Computed values

1. V_O near the a-SiO₂/1L-MoS₂ interface, 4.5 Å into the amorphous SiO2 from interface 1, total charge 0, reaction: Si-Si + a free H atom → Si• + H-Si, or a bridge of H: r2SCAN+rVV10 (remark: one path at one site in one model; may include a change elsewhere in the stack; not checked against measurements) final-state total energy relative to the neutral site and atomic H in vacuum -0.88 eV